Computed values

[DFT-HSE06] CaF2 (Fm-3m), copper hopping between interstitial positions, path: the lowest for long-range travel, charge +2 (remark: a rival form or path lies close; the supercell may bias an open shell's anisotropy; not checked against measurements): lowest principal value of the saddle's elastic dipole less the ground state's orientation average (positive if it expands the crystal) = 1.2 eV, middle principal value of the saddle's elastic dipole less the ground state's orientation average (positive if it expands the crystal) = 6.7 eV, highest principal value of the saddle's elastic dipole less the ground state's orientation average (positive if it expands the crystal) = 11.7 eV
[r2SCAN+rVV10 on rescaled PBEsol geometries] Ti (P63/mmc), triangular 15-atom Ti islands on the (0001) surface, unreconstructed, one layer high on the crystal's own sites, 6×6 cell, one bounded by A steps (square microfacets) and one by B steps (triangular microfacets) (remark: not checked against measurements; run without spin, though a magnetic state may lie lower; includes the corners and the periodic images): energy of the A-step island minus the B-step island's = 76.0 meV, energy of the A-step island minus the B-step island's (per atomic spacing of perimeter) = 4.6 meV
[binary-encounter-Bethe (BEB) theory on G0W0 levels//ωB97X-D3(BJ)] gaseous SO2(OH), name: hydroxodioxosulfur (remark: not checked against measurements): electron energy at the peak of the ionization cross section = 95 eV
[r2SCAN ΔSCF on r2SCAN+rVV10 geometries] bare amorphous HfO2, C atom (in C3H9Si; bonded to 3 H and Si; C-Si 1.85 Å; one of 2 alike) of reacted SiMe3Cl (split into C3H9Si (on O) and Cl (on Hf)), coverage 0.84 per nm² (remark: its lab check passed, but had no case like this; one small patch, and a learned potential made the glass; other products may be lower): core-level C 1s binding energy (from the vacuum level of the adsorbate-free surface, calibrated to one measured line) = 288.99 eV